Calculated properties

Calculations on gaseous IrCl(NH2)⁺ (triplet, cation of: amidochloroiridium) with r²SCAN-D4//ωB97X-D3(BJ) yield a ΔEel(triplet → quintet) of 0.53 eV.
With r²SCAN-D4//ωB97X-D3(BJ), we obtain for gaseous OsCp⁻ (triplet, anion of: (cyclopentadienyl)osmium) (remark: a ground state's spin is unsure) a ΔEel(triplet → quintet) of 0.21 eV.
With B2GP-PLYP-D3(BJ)//ωB97X-D3(BJ), we obtain for gaseous PdOCl⁺ (triplet, cation of: chlorooxopalladium) a ΔEel(triplet → quintet) of 0.12 eV.
With ωB97M-V//ωB97X-D3(BJ), we obtain for gaseous MoO(OH)⁻ (triplet, anion of: hydroxooxomolybdenum) a ΔEel(triplet → quintet) of 0.47 eV.
Calculations on gaseous MoCpCl2⁻ (triplet, anion of: dichloro(cyclopentadienyl)molybdenum) with r²SCAN-D4//ωB97X-D3(BJ) yield a ΔEel(triplet → quintet) of 0.28 eV.
With ωB97M-V//ωB97X-D3(BJ), we obtain for gaseous RhF(NH2)⁺ (triplet, cation of: amidofluororhodium) (remark: a ground state's spin is unsure) a ΔEel(triplet → quintet) of 0.28 eV.
Calculations on gaseous TaCl (name: tantalum monochloride) with B2GP-PLYP-D3(BJ)//ωB97X-D3(BJ) (remark: a ground state's spin is unsure; spin-contaminated) yield a ΔEel(triplet → quintet) of 0.18 eV.
With ωB97M-V//ωB97X-D3(BJ), we obtain for gaseous ReMe3 (name: trimethylrhenium) a ΔEel(triplet → quintet) of 0.40 eV.
Calculations on gaseous RuBr3⁺ (triplet, cation of: ruthenium tribromide) with r²SCAN-D4//ωB97X-D3(BJ) (remark: a ground state's spin is unsure) yield a ΔEel(triplet → quintet) of 0.01 eV.
With ωB97M-V//ωB97X-D3(BJ), we obtain for gaseous Mo(OMe)3⁻ (triplet, anion of: trimethoxomolybdenum) a ΔEel(triplet → quintet) of 0.18 eV.
With PBE0-D3(BJ)//ωB97X-D3(BJ), we obtain for gaseous Mo(allyl)2 (name: bis(allyl)molybdenum) (remark: a ground state's spin is unsure) a ΔEel(triplet → quintet) of 0.22 eV and a S–T gap E_singlet − E_triplet (without ZPVE) of 0.34 eV.
Calculations on gaseous TaEt (name: ethyltantalum) with B2GP-PLYP-D3(BJ)//ωB97X-D3(BJ) yield a ΔEel(triplet → quintet) of 0.46 eV.
Calculations on gaseous WCl2(NH2)⁻ (triplet, anion of: amidodichlorotungsten) with PBE0-D3(BJ)//ωB97X-D3(BJ) (remark: a ground state's spin is unsure) yield a ΔEel(triplet → quintet) of -0.06 eV.
Calculations on gaseous IrF5 (name: iridium pentafluoride) with ωB97M-V//ωB97X-D3(BJ) yield a ΔEel(triplet → quintet) of 0.30 eV.
With B2GP-PLYP-D3(BJ)//ωB97X-D3(BJ), we obtain for gaseous RuCl(CO)⁺ (triplet, cation of: carbonylchlororuthenium) a ΔEel(triplet → quintet) of 0.25 eV.
Calculations on gaseous MoOBr⁻ (triplet, anion of: bromooxomolybdenum) with B2GP-PLYP-D3(BJ)//ωB97X-D3(BJ) (remark: a ground state's spin is unsure) yield a ΔEel(triplet → quintet) of 0.15 eV.